rhombohedral SnMoS4 (R3m, #160) was studied in optB88-vdW, where its energy of formation equals -0.7 eV per atom.